monoclinic Ge2Si7C3 (Cm) was studied in DFT-LDA, where its density of states within about 0.4 eV of the Fermi energy equals 0.121 states/eV per atom.
Within r²SCAN, the tetragonal Ti2TaGe(110) surface (P4/mmm) (11.7 Å thin film) is found to have a mean nearest-neighbour (NN) spacing of 2.722 Å, a vertical distance between the film's topmost and bottommost nuclei of 9.985 Å and a minimum interatomic distance of 2.672 Å.
Within r2SCAN+SOC, the monoclinic Ca2Pd2Au3(001) surface (C2/m) (6.4 Å thin film) is found to have a workfunction of 4.49 eV.
The (110) surface of HfTi2C2N (I4mm) (6.6 Å film) was studied in r2SCAN+SOC, where its surface formation energy equals 1.55 J/m2.
Within GGA-PBEsol, the (001) surface of Au4Al (I4/m) (9.5 Å film) is found to have a workfunction of 4.56 eV.
Zr replacing Ta (Zr_Ta) in tetragonal Na2LiTaS4 (P-42m) (1 out of 4) was studied in r²SCAN, where its total spin magnetic moment of the cell equals 1 μ_B and its largest atomic spin magnetic moment equals 0.145 μ_B.
Within HISS, the (001) surface of FeAlGe (P4/nmm) (10.9 Å film) is found to have a workfunction of 3.99 eV.
Within HSE, the orthorhombic MgCd2STe2(010) surface (Imm2) (19.9 Å thin film) is found to have a surface formation energy of 0.23 J/m2.
Within PET-OMat-S (machine-learned potential), a neutral missing Co atom (v_Co) in rhombohedral HfCoPtIn (R3m) (vs. pure elements, 32 atoms/cell) is found to have a defect formation energy of -0.05 eV.
Within GGA-PBEsol, Sc replacing Nb (Sc_Nb) in tetragonal TiTaNb2Co8 (P-4m2) (1 out of 4) is found to have a unit-cell parameter a of 4.692 Å, a c-axis lattice parameter of 6.637 Å, an average of the 16 shortest interatomic distances from the doping site of 2.807 Å and a ΔV/V (per-atom volumes) of 0.583 %.
Sc3AlO6 (C2/m) was studied in r²SCAN, where its unit-cell parameter a equals 9.153 Å, its length of lattice vector b equals 5.344 Å and its c-axis lattice parameter equals 5.109 Å.
The (100) surface of YAgS2 (P2/m) (13.0 Å film) was studied in N12, where its theoretical direct gap E_g,dir equals 2.225 eV.
O substituting for N in CaCo2Si2N (I4/mmm) (1 in 5) was studied in PBEsol+DMFT, where its long-time d-shell moment in the paramagnet (maximum over sites) equals 0.134 μ_B and its maximum short-time (τ = 0) d-shell moment equals 1.337 μ_B.
Within r²SCAN, the (110) surface of Cs2AgIrCl6 (Fm-3m) (14.2 Å film) is found to have an electron affinity χ of 4.99 eV.
Pb substituting for Ag in AgHg2AlS4 (I-42m) (1 in 5) was studied in HSE, where its theoretical largest energy gap near the Fermi level equals 1.516 eV and its theoretical HOMO-LUMO gap equals 0.000 eV.
A neutral Al antisite on the Pd site (Al_Pd) in hexagonal Ta2PdAl3 (P63/mmc) (36-atom simulation cell) was studied in GGA-PBEsol, where its density of states within about 0.4 eV of the Fermi energy equals 0.359 states/eV per atom.
Within r²SCAN, Cd replacing Zn (Cd_Zn) in tetragonal ZnMn2Te4 (I41/amd) (1 out of 4) is found to have a density of states within about 0.4 eV of the Fermi energy of 0.364 states/eV per atom, a spin polarization ratio near the Fermi energy of 90.60 %, a total spin magnetic moment of the cell of 32 μ_B and a largest atomic spin magnetic moment of 4.221 μ_B.
Within B3LYP, Te replacing Se (Te_Se) (site 2 of 5) in trigonal ordered Cd0.5Zn0.5S0.375Se0.625 (P3m1) (1 out of 15) is found to have a theoretical largest energy gap near the Fermi level of 1.761 eV and a theoretical HOMO-LUMO gap of 1.761 eV.
rhombohedral Mg2TiIn3S8 (R-3m) was studied in GGA-PBEsol, where its density of states within about 0.4 eV of the Fermi energy equals 0.274 states/eV per atom, its spin polarization ratio near the Fermi energy equals 69.15 % and its largest atomic spin magnetic moment equals 0.689 μ_B.
A neutral As antisite on the Al site (As_Al) in monoclinic ordered In0.75Al0.25As0.75Sb0.25 (Pm) (32-atom simulation cell) was studied in GW (G0W0@r2SCAN), where its theoretical largest energy gap near the Fermi level equals 0.659 eV and its theoretical HOMO-LUMO gap equals 0.659 eV.
Within r²SCAN, the (100) surface of W3CrB4 (Imm2) (7.7 Å film) is found to have a surface formation energy of 3.85 J/m2.
Within HSE, I substituting for Cl in BaVO3Cl (Pnma) (1 in 8) is found to have a theoretical largest energy gap near the Fermi level of 2.894 eV and a theoretical HOMO-LUMO gap of 2.894 eV.
Within HSE, Zn replacing Al (Zn_Al) in rhombohedral Al6Ge5 (R-3c) (1 out of 24) (remark: doubtful: it includes the strain energy of another functional's geometry) is found to have a ΔE_sub of 0.63 eV.
Sb replacing Se (Sb_Se) in trigonal Fr3TeSe (P3) (1 out of 6) was studied in GGA-PBEsol, where its total spin magnetic moment of the cell equals 1 μ_B and its largest atomic spin magnetic moment equals 0.253 μ_B.